Computed values

1. am-InGaZnO4, O atom (bonded to 2 In and 1 Ga; 2.53 Å from the defect) at an O vacancy (charge +2; the missing O was bonded to 3 In and 1 Zn; nearest metals Zn at 1.7 Å, In at 2.2 Å, In at 2.3 Å, Ga at 3.1 Å and Ga at 3.3 Å): HSE06 on r2SCAN geometries (remark: such values missed their lab check; a learned potential made the glass; includes a lasting rearrangement of the glass) ¹⁷O NMR quadrupolar coupling parameter C_Q 5.62 MHz
2. bare Ru(0001), bis(ethylcyclopentadienyl)ruthenium adsorbed on a full inhibitor layer of acetylacetone (enol) (bound by Hacac → C5H7O2* + ½ H2; 2.5 per nm²), 1.57 nm² cell: transition-state theory on optB88-vdW//r2SCAN+rVV10 (remark: not checked against measurements; with estimated vibrations) Arrhenius activation energy for molecular desorption (250 °C) 1.05 eV, log10 of the molecular desorption rate constant in s⁻¹ at 150 °C 5.7, log10 of the molecular desorption rate constant in s⁻¹ at 250 °C 8.1, log10 of the molecular desorption rate constant in s⁻¹ at 350 °C 9.7
3. InAs (F-43m) with a substitutional silicon concentration of 1.1×10²¹ cm⁻³ (6.25% of the arsenic sublattice), periodic array of neutral dopants, at the undoped r2SCAN+rVV10 lattice, no spin-orbit coupling: r²SCAN (remark: the same calculation in HSE06 missed its lab check) increase in the optical gap ΔE_g,opt (undoped host, rigid bands, equal hole density) 0.555 eV, Drude effective mass for an equal density of holes in the rigid bands of the undoped host 0.499 m₀, unscreened intraband plasma energy ħω_p of the dopant-free host with the Fermi level rigidly shifted to the same hole density 1.75 eV
4. aqueous [Cu(C2H4NO2)(H2O)4]⁺ ion, octahedral, doublet, ligand bound by 1 amine N and 1 carboxyl O; ligand, in any protonation state: glycinate: B3LYP-D4/C-PCM with no outer waters Cu–O(carboxyl) bond length 1.968 Å, Cu–N coordination bond length for the ligand's amine group 2.008 Å, shortest copper–water bond length 2.043 Å, longest Cu–O(H2O) bond 2.416 Å
5. gas-phase dissociative electron attachment e⁻ + La(iPrCp)2 → La(iPrCp)⁻ + iPrCp: B2GP-PLYP-D3(BJ)//ωB97X-D3(BJ) (remark: not checked against measurements; spin-contaminated) thermodynamic threshold (T = 0 K) 3.93 eV
6. SiH3(NMe2) adsorbed on Ge(100)-(2×1), with one Cl on each dimer atom, coverage 0.78 per nm², reacted: split into SiC2H8NCl (with Cl from the surface, unbound) and H (on Ge), 1 Si-H bond opened: rev-vdW-DF2//r2SCAN+rVV10 (remark: not checked against measurements; other products may be lower) energy change on reactive adsorption of the gas-phase molecule (negative if exothermic) -0.80 eV
7. the gas-phase dissociation SiH3⁺ → SiH2⁺ + H: ωB97M-V//ωB97X-D3(BJ) (remark: not checked against measurements) D(0 K) 3.89 eV
8. zinc-blende AsGa (space group F-43m), Mg_{Ga} center, charge -1: r²SCAN on-site IFC of Mg (isotropic) 7.6 eV/Å²